First-principles data

We ran HSE06 on r2SCAN geometries on an H atom (neighbours Ga at 1.62 Å (which has 3 O), Ga at 1.95 Å (3 O); nearest O at 2.70 and 2.72 Å) at an O vacancy holding one H (charge 0; as H on metal; the missing O was bonded to 3 Ga; nearest metals Ga at 1.7 Å, Ga at 2.2 Å, Ga at 2.3 Å, Zn at 3.2 Å and Ga at 3.5 Å) in non-crystalline Ga-Zn oxide of metal composition Ga:Zn = 5:1 (remark: a learned potential made the glass; this form is never the stable one in HSE06) and found that its atomic s spin population ρs in the PAW sphere is 0.009 electrons.

When the reaction SiPh(OMe)3 → C9H13O3Si* + H* (by C-H scission; SiPh(OMe)3 = trimethoxy(phenyl)silane) on bare Mo(110) (1.12 nm² cell) is calculated with r2SCAN+rVV10 (remark: not checked against measurements), the energy of the adsorbed products relative to the separated reactants is -5.09 eV.

When an In atom (bonded to 5 O; 3.37 Å from the defect) at interstitial H (charge -1; as H on metal; nearest metals In at 1.8 Å, In at 2.0 Å, In at 2.9 Å, In at 3.0 Å and Ga at 3.0 Å) in amorphous In-Ga-Zn oxide (In:Ga:Zn = 4:1:1) is calculated with LAK on r2SCAN geometries (remark: such values missed their lab check, which had only other elements; a learned potential made the glass; usually not the lowest form at this charge), the ¹¹⁵In quadrupolar coupling constant C_Q is -125 MHz.

We ran ωB97M-V//ωB97X-D3(BJ) on the gas-phase dissociative ionization e⁻ + SnCl3(StBu) → SnCl2(StBu)⁺ + Cl + 2 e⁻ (remark: not checked against measurements) and found that its thermodynamic energy threshold E_thr at 0 K is 11.20 eV.

When t-phase Hf0.5Zr0.5O2 (P42/nmc) with 6.25% Mg (cation-site basis) and 3.12% compensating O vacancies (O-site basis) (εxx = εyy = 0% referred to the polar phase's (111) plane, this phase's own lowest-energy orientation, one SQS realization, Hf15Zr15Mg2O62) is calculated with PBEsol (remark: not checked against measurements; the tetragonal cell is distorted, and is tetragonal only on average), the calculated bandgap (counting any defect levels) is 4.1 eV.

We ran LAK on r2SCAN geometries on an In atom (bonded to 6 O; 3.91 Å from the defect) at an O vacancy holding two H (charge 0; as two H on metals; the missing O was bonded to 4 In; nearest metals In at 2.1 Å, In at 2.2 Å, In at 2.2 Å, In at 2.3 Å and Zn at 3.5 Å) in non-crystalline In-Zn oxide of metal composition In:Zn = 1:1 (remark: such values missed their lab check, which had only other elements; a learned potential made the glass) and found that its ¹¹⁵In quadrupolar coupling constant C_Q is 198 MHz.

When water attack facilitated by H2SO4(aq) on the SiN_x model cluster Si(NHSiH3)2F-NHSiH3 with rupture of the Si–N bond (reactants plus 3 explicit H2O, preformed etchant complex conc. 1 M, associative mechanism) is calculated with PBE0-D3(BJ)/SMD//B3LYP-D4 (remark: this method missed its lab check), the ΔG(TS4) vs. separated reactants (2 H transfers, 25 °C) is 29.7 kJ mol⁻¹, the G_rel of the 4th intermediate (adduct, 25 °C, separated reactants as reference) is 13.9 kJ mol⁻¹, the relative free energy ΔG of the adduct IM5 at 25 °C (separated reactants taken as zero) is 5.5 kJ mol⁻¹, the ΔG(TS5, Si-O breaking) at 25 °C relative to separated reactants is 30.3 kJ mol⁻¹, the free-energy change for forming the sixth intermediate (adduct) from the separated reactants at 25 °C is 9.2 kJ mol⁻¹ and the free energy of the seventh intermediate, an adduct, with respect to the isolated reactants at 25 °C is -3.6 kJ mol⁻¹.

We ran rev-vdW-DF2 on the reaction RuO(tmm)* → RuO* + tmm* on Ru(10-11) (tmm: trimethylenemethane) (remark: this method puts whole depositions too far uphill) and found that its energy change of the surface reaction, each species adsorbed on its own is 0.08 eV.

When gaseous SiCl4 is calculated with ωB97X-D3(BJ), the permanent electric dipole moment (μ) is 0.01 D.

We ran ωB97M(2) with measured sublimation enthalpies and rev-vdW-DF2's formation energy of the solid on the reaction 2 RuCp2(g) + 9 SiH2Cl2(g) → Ru2Si3(s) + 4 CpH(g) + 6 SiHCl3(g) + 4 H2(g) (remark: the same calculation in ωB97M-V missed its lab check) and found that its enthalpy change of the reaction at 298 K is -2.08 eV.

We ran transition-state theory on r2SCAN+rVV10 on the reaction O-H* + Ru(tmm)(CO)3 → O-Ru(CO)3(tmm·H)* (Ru(tmm)(CO)3 = tricarbonyl(trimethylenemethane)ruthenium) at a full inhibitor layer of butanoic acid (bound by nPrCOOH + OH* → C4H7O2* + H2O; 3.4 per nm²) on amorphous SiO2 with 4.1 OH/nm² (at a gas pressure of 10 Pa, in a 1.45 nm² simulation cell) (remark: not checked against measurements; an unconfirmed saddle; one patch of a glass that a learned potential made; the slab has a lower form; with estimated vibrations) and found that its lg(A/s⁻¹) for the forward reaction of the adsorbed reactant, T = 250 °C is 11.9 and its log10 of the first-order rate constant for reaction of the adsorbed species, in s⁻¹, at 250 °C is -5.6.

We ran r2SCAN+rVV10 on H2S adsorbed on the clean α-MoO3(010) surface (associative (non-dissociative) adsorption at 0.77 nm⁻²) and found that its shortest adsorbate-surface S(ads)···O(surf) contact (non-bonded) is 3.19 Å and its largest S-H bond length change upon adsorption is 0.001 Å.